We ran HSE06 on Hg2Mg3Se4Te (Imm2) and found that its theoretical lowest direct bandgap is 1.139 eV.
When C$_{5}$H$_{5}$I$_{3}$GaN (P2$_{1}$/c) is calculated with DD-RSH-CAM, the theoretical lowest direct bandgap is 5.390 eV.